Within r2SCAN, Mn hopping between interstitial positions in Ta [Im-3m] (remark: not checked against measurements; a lower path may be missing) is found to have a solution energy at the highest saddle (against bulk Mn) of 3.52 eV.
The C–P complex (CSi–PSi) in quartz (SiO$_{2}$) [P3$_{2}$21] (charge 0, spin 1/2, about C1 symmetry, nucleus: O with 1 C at 1.35 Å and 1 Si at 1.62 Å, 1.35 Å from the atom with the most spin) was studied in HSE06 (remark: this charge is never the stable one), where its isotropic ¹⁷O hyperfine coupling a equals -19.1 MHz, its axial ¹⁷O hyperfine coupling b (A∥ = a + 2b) equals -16.5 MHz, its quadrupole coupling eQVzz/h of ¹⁷O equals -9.43 MHz, its field-gradient asymmetry η equals 0.27, its net spin on the atom (in its Voronoi cell) equals 0.088 electrons and its net s spin on the atom (in its PAW sphere) equals 0.002 electrons.